Crystal	Space group	Method	ΔHf [eV/atom]
NiRhAl2	P4/mmm	PBEsol	-0.84